First-principles data

formula  symmetry  functional  remark  formation energy from the elements [eV per atom]
FeCo2Ni4Ag  Pmm2  vdW-DF2  doubtful: it includes the strain energy of another functional's geometry  0.24